Simulation summary

Calculations on the reaction Ta(NH)F* → Ta(HF)N* on N-terminated ε-TaN(10-11) with harmonic transition-state theory on RPBE//rev-vdW-DF2 (remark: no saddle, and the path may rise further) yield a log10 of the forward rate constant in s⁻¹ (200 °C) of -19.7, a log10 of the forward rate constant in s⁻¹ (300 °C) of -13.8 and a log10 of the forward rate constant in s⁻¹ (400 °C) of -9.6.